{"compound": "reaction Ru(PhEt)(chd)* → Ru(cyclo[CH2CHCHCHCHCH])(PhEt)* + H* on Ru(10-15) precovered with 5.9 O per nm²", "system": "1.69 nm² cell, PhEt: ethylbenzene, chd: 1,3-cyclohexadiene", "method": "optB88-vdW//rev-vdW-DF2", "remark": "the same calculation in rev-vdW-DF2 missed its lab check on clean surfaces' barriers; the layer rearranges into a higher form than its reference, and a lower one may exist; the search may have missed a lower arrangement of the layer", "transition-state energy referenced to the vapour-phase reactant [eV]": -3.18, "ETS(covered) − ETS(clean), both relative to the gas phase [eV]": 1.88}
{"compound": "orthorhombic HfO2 (hafnium dioxide)", "space_group": "Pca21, No. 29", "system": "C dopant on an O site (C_O), charge state -2, 4-fold coordinated O site, C1 symmetry", "method": "PBEsol at r²SCAN's lattice", "average C–Hf bond length over 4 bonds to the defect C [angstrom]": 2.105}
{"compound": "AlN in the flat-layer P6_3/mmc-type hexagonal structure (planarity imposed), cation sites 6.25% occupied by Zr and 2.08% vacant for charge neutrality", "system": "-3% biaxial strain relative to the wurtzite phase's (0001) plane, one Al44Zr3N48 SQS cell", "method": "r²SCAN+rVV10", "volume per cation [Å^3]": 18.82, "lattice constant ratio (c/a)": 1.525, "in-plane film stress, averaged over the two in-plane directions (tensile > 0) [GPa]": -49.1}
{"compound": "the reaction RuCp2* → Ru(cyclo[CCHCHCHCH])(Cp)* + H* on Al-terminated RuAl(100) precovered with 3.1 CH3CH(CH2)CH3 per nm²", "system": "1.61 nm² cell", "method": "optB88-vdW//rev-vdW-DF2", "remark": "the same calculation in rev-vdW-DF2 missed its lab check on clean surfaces' barriers; the saddle has no imaginary mode on a rigid slab", "activation energy from the adsorbed reactant [eV]": 1.27, "transition-state energy referenced to the vapour-phase reactant [eV]": 0.40, "ETS(covered) − ETS(clean), both relative to the gas phase [eV]": 0.04}
{"compound": "SiHCl3* on acac-precovered NiSi(111) (mixed Ni–Si termination, 1.9 acac ligands/nm²)", "system": "1.54 nm² cell, acac: acetylacetonate", "method": "optB88-vdW//rev-vdW-DF2", "remark": "the same calculation in rev-vdW-DF2 missed its lab check on clean surfaces; the clean surface's cell may differ in width", "coverage-induced change in adsorption energy from the clean surface (positive if weaker) [eV]": -0.15}
{"compound": "F-43m 3C-SiC with 1.56% Tl occupancy of the C site (7.6×10²⁰ cm⁻³)", "system": "periodically repeated neutral dopants, lattice constants fixed at the undoped r2SCAN values, no SOC", "method": "DFT-r2SCAN", "remark": "not checked against measurements; its carriers are neither clearly free nor bound", "calculated first moment of the lowest majority-spin in-gap impurity band above the VBM [eV]": 1.19, "calculated minimum energy of the lowest spin-majority impurity band in the band gap, measured from the valence band maximum [eV]": 1.04, "calculated upper band edge of the lowest majority-channel dopant band within the bandgap, referenced to the VBM [eV]": 1.62, "fractional occupation of the lowest-energy majority-spin impurity band in the gap [%]": 100, "localization on Tl of the lowest majority-spin impurity band in the gap [%]": 30, "Tl-neighbor weight of the lowest impurity band in the majority-spin gap [%]": 25}
{"compound": "amorphous As2Se3", "system": "one CO molecule, at one cell's lowest site, centred 2.88 Å from the nearest atom of the undisturbed glass, closest contact O to Se 3.19 Å, at rest", "method": "r²SCAN+rVV10", "remark": "a learned potential made the glass", "net charge of the molecule from Bader analysis [e]": -0.08, "intramolecular bond length [angstrom]": 1.140, "displacement of the most displaced atom of the amorphous host [angstrom]": 0.35, "glass strain energy [eV]": 0.08}
{"compound": "the gas-phase ligand exchange RhF6 + GeH4 → RhHF5 + GeH3F", "method": "ωB97X-D3(BJ)", "Ge-F bond length in the second product (bond formed by the reaction) [angstrom]": 1.75, "MBO(Ge–F) for the new bond in the second product": 0.92, "partial atomic charge of germanium in the second product (Hirshfeld method) [e]": 0.41}